DFT results

Q: What does r2SCAN+SOC give for α-tungsten monoboride?
A: The density of states within about 0.4 eV of the Fermi energy is 0.280 states/eV per atom.

Q: What does r2SCAN meta-GGA give for the (10-10) surface of RhCo (space group R-3m) (3.8 Å film)?
A: The density of states within about 0.2 eV of the Fermi energy is 1.033 states/eV per atom, the spin polarization near EF is -62.56 % and the maximum local spin moment is 2.299 μ_B.

Q: What does r2SCAN meta-GGA give for In on the Cu site in Ti2CuS4 (space group I4_1/amd, tetragonal) (substitution level 1/4)?
A: The density of states within about 0.4 eV of the Fermi energy is 0.550 states/eV per atom.

Q: What does PBE+D3(BJ) give for an isolated sheet of ScSbSe2Te (space group R3m, rhombohedral) (3 ML) (remark: doubtful)?
A: The work function φ is 5.51 eV.

Task: estimate the PBE+D3 result for Sb4SeS3I4 (space group Pm, monoclinic).
Answer: electron effective mass m* 0.37 m₀

Task: estimate the HSE03 result for Sn2SbGaTe5 (space group P3m1, trigonal).
Answer: theoretical energy gap 0.00 eV

Q: What does PET-OMat-S (machine-learned potential) give for an isolated sheet of ordered NiGaS2Br0.5Cl1.5?
A: The ΔEf is -0.62 eV/atom.

Task: estimate the RPBE result for MgCdTeSe (space group I212121) (remark: doubtful: it includes the strain energy of another functional's geometry).
Answer: ΔEf -0.78 eV/atom

Q: What does BLYP give for the (010) surface of ordered PbZr0.5Ti0.5O3 (space group Amm2, orthorhombic) (4.0 Å thin film)?
A: The electron affinity is 3.33 eV.

Q: What does revPBE+D3(BJ) give for C on the N site in wurtzite indium(III) nitride (space group P6_3mc, hexagonal) (25% C doping)?
A: The theoretical gap between the highest occupied and lowest unoccupied levels is 0.000 eV.

Q: What does MS2 give for the (110) surface of CoVSi (space group F-43m, cubic) (11.4 Å thin film) (remark: doubtful: it includes the strain energy of another functional's geometry)?
A: The surface energy σ is 3.01 J m-2.

Q: What does DFT-LDA give for a sheet of r-BN (space group R3m) (2 layers)?
A: The energy of cleavage is 0.16 J m-2.